Task: estimate the r2SCAN result for the (0001) surface of Mo2OsIr2N (P3m1) (slab: large).
Answer: ΔE_N* (r2SCAN) -0.39 eV, ΔE_O* (r2SCAN) 0.79 eV and r2SCAN adsorption energy of N relative to that of O -1.18 eV

Q: What does r2SCAN give for the (100) surface of Mn2FeOs2Ir (Pmma) (slab: large)?
A: The ΔE_N* (r2SCAN) is -1.38 eV, the ΔE_O* (r2SCAN) is -0.78 eV and the r2SCAN adsorption energy of N relative to that of O is -0.59 eV.

Q: What does r2SCAN give for P1 Tc3(1 1 0) surface (I-4, #82) (slab: large)?
A: The ΔE_N* (r2SCAN) is -0.13 eV, the ΔE_O* (r2SCAN) is -0.25 eV and the r2SCAN adsorption energy of N relative to that of O is 0.12 eV.

Task: estimate the r2SCAN result for C1 Rh2 Si1 W3(1 1 1) surface (Fd-3m, #227) (slab: large).
Answer: ΔE_N* (r2SCAN) -2.05 eV, ΔE_O* (r2SCAN) -1.72 eV and r2SCAN adsorption energy of N relative to that of O -0.33 eV

Q: What does r2SCAN give for Cu2 Lu1 Ni3 (R3m, #160) (slab: large) (remark: −0.36 eV on another face)?
A: The ΔE_N* (r2SCAN) is -1.10 eV.

Q: What does r2SCAN give for Cu2 Ni3 Y1 (P6/mmm, #191) (slab: large) (remark: −1.49 eV and −1.18 eV on other faces)?
A: The ΔE_N* (r2SCAN) is -1.17 eV.